At the PBEsol level, Cd3BeS2Te2 (Pm) (+1.5% biaxial strain in the (001) plane) shows a volume per atom of 26.7 Å3/atom.
According to r2SCAN, TiMn2Fe5 (No. 139) (pressure: 10 GPa) (remark: doubtful) has a volume per atom of 11.6 Å3/atom.
According to PET-MAD-S 1.6 (machine-learned potential), Al3B4N6As (R3m) (-0.8% biaxial strain in the (0001) plane) has a volume per atom of 8.8 Å3/atom.
According to PBEsol, Co4Al3Ge (No. 47) has a volume per atom of 11.4 Å3/atom.